{"compound": "bixbyite indium sesquioxide", "space_group": "Ia-3", "system": "F-for-O substitution (FO), C1-symmetric defect with net charge +1", "method": "PBEsol at r²SCAN's lattice", "interatomic distance d_F–In from the defect F, averaged over 2 adjacent In atoms [angstrom]": 2.261}